Within LDA on r2SCAN geometries, the γ-line for a rigid shift of 1/2[1-10] on the (111) plane of cubic CoSi2 (#225) (interplanar spacing at the slip plane 1.49 Å, 2% biaxial compressive strain in the slip plane) (remark: not checked against measurements) is found to have a unstable stacking fault energy (also relaxed sideways) of 1757 mJ/m².

Within r2SCAN, the γ-line for a rigid shift of 1/2[1-10] on the (111) plane of cubic CdTe (#216) (slip between the closely spaced atomic planes (glide set)) (remark: not checked against measurements) is found to have a unstable stacking fault energy (relaxed only along the normal) of 1625 mJ/m², a fraction of the slip at the energy's maximum (relaxed only along the normal) of 0.5 and a greatest restoring stress (relaxed only along the normal) of 13.04 GPa.

Within PBEsol on r2SCAN geometries, slip by [100] on (001) in RhSi (P213) (between atomic planes 1.43 Å apart) (remark: not checked against measurements) is found to have a unstable stacking fault energy (relaxed only along the normal) of 1861 mJ/m².

The γ-line for a rigid shift of 1/2[110] on the (001) plane of cubic NbC (#225) was studied in RPBE on r2SCAN geometries (remark: not checked against measurements), where its unstable stacking fault energy (relaxed only along the normal) equals 2079 mJ/m².

The γ-line for a rigid shift of 1/6[11-2] on the (111) plane of cubic BP (#216) (slip between the closely spaced atomic planes (glide set)) was studied in r2SCAN (remark: not checked against measurements), where its unstable stacking fault energy (relaxed only along the normal) equals 2890 mJ/m², its fraction of the slip at the energy's maximum (relaxed only along the normal) equals 0.5, its greatest restoring stress (relaxed only along the normal) equals 53.15 GPa and its fault energy after the whole slip (relaxed only along the normal) equals 75.3 mJ/m².

Within r2SCAN, slip by 1/2[1-10] on (111) in ZnSe (F-43m) (in the glide set) (remark: not checked against measurements) is found to have a unstable stacking fault energy (relaxed only along the normal) of 2480 mJ/m², a fraction of the slip at the energy's maximum (relaxed only along the normal) of 0.5 and a greatest restoring stress (relaxed only along the normal) of 22.26 GPa.

Slip by 1/2[1-11] on (110) in Mo (Im-3m) (under 3% compressive strain along the plane's normal, counting the work against that constant stress) was studied in r2SCAN (remark: not checked against measurements), where its unstable stacking fault energy (relaxed only along the normal) equals 1780 mJ/m², its fraction of the slip at the energy's maximum (relaxed only along the normal) equals 0.5 and its greatest restoring stress (relaxed only along the normal) equals 22.33 GPa.

The γ-line for a rigid shift of 1/3[1-100] on the (0001) plane of hexagonal InN (#186) (glide set, p = 2×10²⁰ cm⁻³) was studied in r2SCAN (remark: not checked against measurements), where its unstable stacking fault energy (relaxed only along the normal) equals 1430 mJ/m², its fraction of the slip at the energy's maximum (relaxed only along the normal) equals 0.5, its greatest restoring stress (relaxed only along the normal) equals 22.28 GPa and its fault energy after the whole slip (relaxed only along the normal) equals 82.9 mJ/m².

Within PBEsol on r2SCAN geometries, slip by 1/6[11-2] on (111) in C (Fd-3m) (in the glide set, under 3% compressive strain along the plane's normal, counting the work against that constant stress) (remark: not checked against measurements) is found to have a unstable stacking fault energy (relaxed only along the normal) of 6008 mJ/m² and a fault energy after the whole slip (relaxed only along the normal) of 498 mJ/m².

Within RPBE on r2SCAN geometries, the γ-line for a rigid shift of 1/2[1-10] on the (110) plane of cubic HfN (#225) (in-plane biaxial strain of −2% (negative = compressive)) (remark: not checked against measurements) is found to have a unstable stacking fault energy (relaxed only along the normal) of 1169 mJ/m².

Within HSE06 on r2SCAN geometries, slip by 1/6[11-2] on (111) in GaAs (F-43m) (in the glide set, with 10×10²⁰ free electrons per cm³) (remark: not checked against measurements) is found to have a unstable stacking fault energy (relaxed only along the normal) of 1312 mJ/m² and a fault energy after the whole slip (relaxed only along the normal) of 36.6 mJ/m².

Within RPBE on r2SCAN geometries, slip by 1/2[1-10] on (110) in Pd (Fm-3m) (remark: not checked against measurements) is found to have a unstable stacking fault energy (relaxed only along the normal) of 553 mJ/m².

Within HSE06 on r2SCAN geometries, the γ-line for a rigid shift of 1/3[-1100] on the (0001) plane of hexagonal SiC (#186) (4H, glide-set plane, in-plane biaxial strain ε∥ = −2% (compressive)) (remark: not checked against measurements) is found to have a unstable stacking fault energy (relaxed only along the normal) of 3536 mJ/m² and a fault energy after the whole slip (relaxed only along the normal) of 17.2 mJ/m².

Within PBEsol on r2SCAN geometries, slip by 1/2[1-10] on (111) in Cu3Au (Pm-3m) (between atomic planes 2.16 Å apart) (remark: not checked against measurements) is found to have a unstable stacking fault energy (relaxed only along the normal) of 555 mJ/m² and a fault energy after the whole slip (relaxed only along the normal) of 138 mJ/m².

Within LDA on r2SCAN geometries, slip along [0001] on the (01-10) plane of hexagonal WC (#187) (remark: not checked against measurements) is found to have a unstable stacking fault energy (relaxed only along the normal) of 3140 mJ/m².

Slip by [100] on (011) in WSi2 (I4/mmm) (between atomic planes 0.99 Å apart, under 2% compressive biaxial strain in the plane) was studied in PBEsol on r2SCAN geometries (remark: not checked against measurements), where its unstable stacking fault energy (relaxed only along the normal) equals 2288 mJ/m².

The γ-line for a rigid shift of 1/2[1-10] on the (111) plane of cubic AlAs (#216) (shuffle plane, 3% compression along the slip-plane normal, work done against that constant stress included) was studied in r2SCAN (remark: not checked against measurements), where its unstable stacking fault energy (also relaxed sideways) equals 1098 mJ/m² and its fraction of the slip at the energy's maximum (also relaxed sideways) equals 0.5.

Within LDA on r2SCAN geometries, the γ-line for a rigid shift of 1/3[2-1-10] on the (01-12) plane of rhombohedral Ga2O3 (#167) (d = 1.43 Å between the atomic planes on either side of the cut) (remark: not checked against measurements; a relaxation didn't converge; the crystal came apart on this path, so it's no barrier to slip) is found to have a unstable stacking fault energy (relaxed only along the normal) of 3821 mJ/m².

The γ-line for a rigid shift of 1/2[1-11] on the (110) plane of tetragonal MoSi2 (#139) (d = 2.26 Å between the atomic planes on either side of the cut) was studied in PBEsol on r2SCAN geometries (remark: not checked against measurements), where its unstable stacking fault energy (also relaxed sideways) equals 2074 mJ/m².

Within HSE06 on r2SCAN geometries, the γ-line for a rigid shift of 1/2[1-10] on the (111) plane of cubic ZnS (#216) (shuffle set, εxx = εyy = −2% with x and y in the slip plane) (remark: not checked against measurements) is found to have a unstable stacking fault energy (also relaxed sideways) of 801 mJ/m².

The γ-line for a rigid shift of 1/2[1-10] on the (111) plane of cubic BN (#216) (on the shuffle plane, hole density nh = 2×10²⁰ /cm³ (free carriers)) was studied in r2SCAN (remark: not checked against measurements), where its unstable stacking fault energy (relaxed only along the normal) equals 7461 mJ/m², its fraction of the slip at the energy's maximum (relaxed only along the normal) equals 0.5 and its greatest restoring stress (relaxed only along the normal) equals 95.29 GPa.

Within RPBE on r2SCAN geometries, the γ-line for a rigid shift of 1/3[1-100] on the (0001) plane of hexagonal Zr (#194) (εzz = −3% (z ∥ plane normal), enthalpy at the corresponding fixed σzz) (remark: not checked against measurements) is found to have a unstable stacking fault energy (relaxed only along the normal) of 302 mJ/m² and a fault energy after the whole slip (relaxed only along the normal) of 241 mJ/m².

Within PBEsol on r2SCAN geometries, the γ-line for a rigid shift of 1/3[-1-123] on the (11-22) plane of hexagonal Mg (#194) (remark: not checked against measurements) is found to have a unstable stacking fault energy (also relaxed sideways) of 401 mJ/m².

Within PBEsol on r2SCAN geometries, the γ-line for a rigid shift of 1/2[1-10] on the (111) plane of cubic AlSb (#216) (on the shuffle plane, hole density nh = 2×10²⁰ /cm³ (free carriers)) (remark: not checked against measurements) is found to have a unstable stacking fault energy (also relaxed sideways) of 726 mJ/m².

The γ-line for a rigid shift of 1/3[2-1-10] on the (0001) plane of hexagonal ZnO (#186) (slip between the widely spaced atomic planes (shuffle)) was studied in PBEsol on r2SCAN geometries (remark: not checked against measurements), where its unstable stacking fault energy (relaxed only along the normal) equals 1079 mJ/m².

The γ-line for a rigid shift of 1/2[1-10] on the (111) plane of cubic Ni3Si (#221) (d = 2.00 Å between the atomic planes on either side of the cut) was studied in LDA on r2SCAN geometries (remark: not checked against measurements), where its unstable stacking fault energy (also relaxed sideways) equals 956 mJ/m².

The γ-line for a rigid shift of 1/6[11-2] on the (111) plane of cubic Ir3Ta (#221) (d = 2.25 Å between the atomic planes on either side of the cut) was studied in r2SCAN (remark: not checked against measurements), where its unstable stacking fault energy (relaxed only along the normal) equals 1019 mJ/m², its fraction of the slip at the energy's maximum (relaxed only along the normal) equals 0.64, its greatest restoring stress (relaxed only along the normal) equals 15.94 GPa and its fault energy after the whole slip (relaxed only along the normal) equals 986 mJ/m².

The γ-line for a rigid shift of 1/3[2-1-10] on the (01-10) plane of hexagonal TaSi2 (#180) (d = 0.66 Å between the atomic planes on either side of the cut) was studied in PBEsol on r2SCAN geometries (remark: not checked against measurements), where its unstable stacking fault energy (relaxed only along the normal) equals 3026 mJ/m².

Within PBEsol on r2SCAN geometries, slip along [001] on the (010) plane of orthorhombic PdGe (#62) (interplanar spacing at the slip plane 1.78 Å, lattice parameters b < a < c) (remark: not checked against measurements) is found to have a unstable stacking fault energy (relaxed only along the normal) of 1284 mJ/m².

Within LDA on r2SCAN geometries, the γ-line for a rigid shift of 1/2[1-11] on the (110) plane of cubic Nb (#229) (εzz = −3% (z ∥ plane normal), enthalpy at the corresponding fixed σzz) (remark: not checked against measurements) is found to have a unstable stacking fault energy (relaxed only along the normal) of 830 mJ/m².

The γ-line for a rigid shift of 1/3[2-1-10] on the (0001) plane of hexagonal Y (#194) was studied in PBEsol on r2SCAN geometries (remark: not checked against measurements), where its unstable stacking fault energy (also relaxed sideways) equals 169 mJ/m².

Slip by 1/6[11-2] on (111) in GaN (F-43m) (in the glide set) was studied in HSE06 on r2SCAN geometries (remark: not checked against measurements), where its unstable stacking fault energy (relaxed only along the normal) equals 1853 mJ/m² and its fault energy after the whole slip (relaxed only along the normal) equals -71.1 mJ/m².